formula  symmetry  case  measured  theory  remark  result
second intermediate for Si-N bond breaking in wet etching of silicon nitride by aqueous H<sub>2</sub>F<sub>3</sub>⁻ (cluster model Si(NHSiH<sub>3</sub>)<sub>2</sub>F-NHSiH<sub>3</sub>)  -  3 further explicit waters, etchant at 1 mol/L, associative path; at this point: adduct  -  ωB97M-V/SMD//B3LYP-D4  -  Si-N Wiberg bond order (bond to the leaving group) 0.76; IAO atomic charge at the Si centre 1.83 e; intrinsic atomic orbital (IAO) charge of the departing nitrogen -1.17 e
amorphous In-Ga oxide (In:Ga = 3:1)  -  O atom (neighbours Ga at 1.85 Å (which has 4 O), In at 2.17 Å (5 O), In at 2.23 Å (6 O), In at 2.56 Å (6 O); 2.81 Å from the defect) at interstitial H (charge -1; as H on metal; nearest metals In at 1.9 Å, In at 2.0 Å, Ga at 2.8 Å, Ga at 3.2 Å and In at 3.4 Å)  -  HSE06 on r2SCAN geometries  such values missed their lab check; a learned potential made the glass; usually not the lowest form at this charge  ¹⁷O quadrupole coupling C_Q (eQV_zz/h) -3.09 MHz; η<sub>Q</sub> 0.32
OH-terminated α-cristobalite SiO<sub>2</sub>(101) bearing 4.9 single Si–OH groups per square nanometer  -  Cl atom (bonded to 2 Al) of intact adsorbed Al2Cl6, coverage 0.61 per nm²  -  PBEsol ΔSCF on r2SCAN+rVV10 geometries  its lab check passed, but had no case like this; partly dissociated, with a bond stretched by over 18%; at best metastable, as a reacted form is lower  Cl 2p3/2 binding energy (referenced to the vacuum level of the adsorbate-free surface, calibrated to one measured line) 206.09 eV
gaseous zirconium tetraiodide (ZrI4)  -  I atom (bonded to Zr; one of 4 alike), isolated molecule  -  PBEsol ΔSCF on r2SCAN+rVV10 geometries  its lab check passed, but lacked some of these elements  I 3d5/2 core ionization energy (vacuum-level reference, calibrated using one measured peak) 626.24 eV; I 3d5/2 core-level shift with respect to H-bound I in gaseous HI -1.32 eV
an O vacancy holding one H in amorphous In-Ga oxide (In:Ga = 1:2)  -  charge +1, with H bonded to Ga at 1.63 Å, In at 2.22 Å, In at 2.31 Å, and 2.68 Å from the nearest O  -  r2SCAN  a learned potential made the glass; this method's wavenumbers just missed their lab check  top harmonic frequency among the H vibrations 1654 cm⁻¹; QTAIM charge of H -0.50 e
amorphous SiOCN with 11% H (modelled as Si40O40N18C10H14)  -  reaction Si-O + NH3 → Si-NH2 + H-O of one molecule with one Si-O bond, at one 1.65 Å bond picked for a low transition state and for a low product, with the attacked Si bonded to 2 O and 2 N, and the leaving O to 2 Si at an angle of 134° to the bond  -  r2SCAN+rVV10  this method missed its lab check on reaction energies; the glass is a bond-switching model  reaction free energy ΔG (T = 25 °C, p = 1 bar for each gas) -0.46 eV; reaction free energy ΔG (T = 400 °C, p = 1 bar for each gas) 0.11 eV; reaction free energy ΔG (T = 900 °C, p = 1 bar for each gas) 0.80 eV
the reactant complex of the gas-phase protolysis TaBr5 + N2H4 → Ta(NH2NH)Br4 + HBr  -  singlet  -  PBE0-D3(BJ)//ωB97X-D3(BJ)  not checked against measurements  relative enthalpy ΔH at 298 K (isolated reactants taken as zero) -122.0 kJ mol⁻¹
AlN(0001) with every outermost Al atom capped, 75% by NH<sub>2</sub> and 25% by NH<sub>3</sub>  -  reaction N-H* + Hf(MeCp)2Me2 → N-Hf(MeCp)2Me* + CH4 (with that N pulled off the surface in the product's settled form, so that the unit has no bond to the surface; Hf(MeCp)2Me2 = dimethylbis(methylcyclopentadienyl)hafnium), 1.00 nm² cell  -  rev-vdW-DF2//r2SCAN+rVV10  r2SCAN+rVV10 missed its lab check on barriers; the polar slab has an unscreened field; the saddle covers only part of the step  energy barrier with respect to the adsorbed state 2.09 eV; E<sub>TS</sub> − E(separated reactants) 1.44 eV
AlH<sub>2</sub>(N(CH<sub>3</sub>)<sub>3</sub>)(a) → AlH<sub>2</sub>(a) + N(CH<sub>3</sub>)<sub>3</sub>(a) on mixed Al/Ir-terminated IrAl (110)  -  -  -  rev-vdW-DF2  this method puts whole depositions too far uphill; a bond is so stretched that an adsorbate may be little more than its pieces  Δ<sub>r</sub>E for separately adsorbed species 0.15 eV
conversion of adsorbed CH<sub>3</sub>C(O)<sub>2</sub>CHC(CH<sub>3</sub>)O and adsorbed oxygen into adsorbed CH<sub>3</sub>C(O)<sub>2</sub>CHC(CH<sub>2</sub>)O and adsorbed OH on Mo(110)  -  -  -  harmonic transition-state theory on RPBE//rev-vdW-DF2  the barrier may be too low, as DFT didn't follow the whole path  log10 of the forward reaction rate per site in s⁻¹ at unit coverages and 200 °C -0.2; log10 of the forward reaction rate per site in s⁻¹ at unit coverages and 300 °C 2.1; log10 of the forward reaction rate per site in s⁻¹ at unit coverages and 400 °C 3.6; 300 °C reverse rate constant per site at unit coverages, log10(k/s⁻¹) 8.3
copper (650)  Fm-3m, No. 225  unreconstructed, vicinal to (110)  Cu (Fm-3m): mean surface energy = 1.75 J/m² (in ultra high vacuum or helium)  LDA on rescaled PBEsol geometries  not checked against measurements  E<sub>surf</sub> 2.12 J m-2
O interstitial segregant at the (103)[010] symmetrical tilt grain boundary in C11b-type MoSi<sub>2</sub>  -  most stable site, one solute atom per 0.99 nm²  -  r2SCAN  -  shortest O-Si distance from the solute 1.67 Å; shortest O-Mo distance from the solute 2.06 Å; atoms-in-molecules (AIM) charge of the O solute atom -1.75 e; V<sub>Vor</sub>(O solute) 9.2 Å³
Me2AlCl on H-terminated Ge(111) (one H per top-layer Ge atom)  -  coverage 0.80 per nm², intact  -  r2SCAN+rVV10  not checked against measurements; counts from the monomer, though the vapour can be largely dimers  ΔE<sub>ads</sub> (negative means binding) -0.50 eV
non-crystalline In-Zn oxide of metal composition In:Zn = 5:1  -  O atom (bonded to 3 In and 1 Zn; 2.88 Å from the defect) at interstitial H (charge +1; as a hydroxyl; nearest metals Zn at 2.2 Å, In at 2.5 Å, In at 2.5 Å, Zn at 2.7 Å and In at 2.8 Å)  -  r2SCAN  not checked against measurements; a learned potential made the glass; without the cell's charged background, about 0.2 eV higher per unit of positive charge; with the core hole its sign may differ  initial-state O 1s core-level shift (CLS) from the mean O binding energy in the defect-free film -0.06 eV; O 1s BE shift (initial state only, same atom, defective minus pristine) 0.07 eV
alpha-gallium(III) nitride  -  Bi substituting for Ga (Bi<sub>Ga</sub>)  -  G₀W₀@r2SCAN + r2SCAN relaxation energies  spin-orbit coupling matters here, and is left out; the host's gap may be too narrow; not converged with the cell's size; not checked against measurements  (+2/+1) charge transition level above the VBM 1.35 eV; (+1/0) charge transition level above the VBM 2.07 eV
Si dangling bond backed by two C and one N near the nitrided SiO$_{2}$/4H-SiC(11$\bar{2}$0) interface  -  0.6 Å into the 4H-SiC from interface 2, total charge 0, reaction: Si-H + H2O → Si-OH + H2  -  r2SCAN + harmonic transition-state theory  one path at one site in one model; an end point may not be fully relaxed; only H's modes are counted; no tunnelling; not checked against measurements  k<sub>H</sub>/k<sub>D</sub> for the forward reaction at 125 °C 4.2; k<sub>H</sub>/k<sub>D</sub> for the forward reaction at 400 °C 2.6; deuterium kinetic isotope effect (k<sub>H</sub>/k<sub>D</sub>) for the backward reaction at 125 °C 1.4; deuterium kinetic isotope effect (k<sub>H</sub>/k<sub>D</sub>) for the backward reaction at 400 °C 1.7
180° domain wall on the (31-40) plane in wurtzite ZnS  -  an IDB* with a kink every 3½ cells, whose step moves those kinks, at +4% biaxial strain across the polar axis  -  r2SCAN+rVV10  -  mean bond length d<sub>av</sub> of Zn away from the domain wall 2.371 Å; average length of the bonds formed by Zn at the domain boundary 2.373 Å; Zn mean bond length (moving domain wall, transition state) 2.382 Å
ZrN  Fm-3m  Mn migration by the interstitial mechanism  -  r2SCAN  -  Bader charge on Mn at the saddle point -0.03 e; μ(Mn) at the transition state 0.0 Bohr magnetons; saddle-point relaxation volume 17.3 Å³; nearest manganese-nitrogen distance at the transition state 1.86 Å; nearest manganese-zirconium distance at the transition state 2.00 Å
amorphous multicomponent oxide with In, Ga and Zn cations in a mole ratio of 5:1:6  -  In atom (bonded to 6 O at 2.13 to 2.27 Å) (the lower in coupling of 2 such), defect-free, quenched sample 1  -  HSE06 on r2SCAN geometries  such values missed their lab check, which had only other elements; a learned potential made the glass  C_Q (e²qQ/h) of ¹¹⁵In -96 MHz
amorphous oxide of indium and silicon, metal atomic ratio 14:1  -  -  -  HSE06  a learned potential made the glass; not checked against measurements; this method's gaps are too narrow, to judge by measurements on In-Ga-Zn oxides; larger cells give narrower gaps  calculated gap with band-tail states included 2.09 eV
isolated neutral Mg–Pt atom pair  -  lowest electronic state found  -  scalar-relativistic r2SCAN  -  energy of the highest occupied orbital at an internuclear distance of 1.2 Å -4.19 eV; energy of the highest occupied orbital at an internuclear distance of 1.3 Å -4.28 eV; energy of the highest occupied orbital at an internuclear distance of 1.4 Å -4.48 eV; energy of the highest occupied orbital at an internuclear distance of 1.5 Å -4.82 eV; energy of the highest occupied orbital at an internuclear distance of 1.6 Å -4.88 eV; energy of the highest occupied orbital at an internuclear distance of 1.8 Å -4.36 eV
surface step Rh(CH<sub>2</sub>CHCH<sub>2</sub>)* + H* → Rh* + CH<sub>3</sub>CHCH<sub>2</sub>* on the Rh(111) surface  -  -  -  rev-vdW-DF2  this method puts whole depositions too far uphill  Δ<sub>r</sub>E for separately adsorbed species 0.55 eV
amorphous HfO<sub>2</sub> with a surface OH density of 6.7 nm⁻²  -  surface Hf atom (bonded to 6 O, and to Cl of the adsorbate; 1.3 Å below the adsorbate-free surface's top heavy atom) beside reacted Si(nPr)Cl3 (split into C3H7Cl2Si (on O) and Cl (on Hf)), coverage 0.84 per nm²  -  HSE06 ΔSCF on r2SCAN+rVV10 geometries  its lab check passed, but had no case like this; one small patch, and a learned potential made the glass; other products may be lower; less sure for a transition metal in a compound  binding energy offset of the hafnium 4f7/2 photoemission peak from the substrate's own peak 0.99 eV
gas-phase dissociative ionization e⁻ + SiMe2(NMe2) → SiMe2 + NMe2⁺ + 2 e⁻  -  -  -  B2GP-PLYP-D3(BJ)//ωB97X-D3(BJ)  not checked against measurements; a ground state's spin is unsure; the ion is taken intact, though it has a lower isomer  thermodynamic threshold energy at 0 K 11.77 eV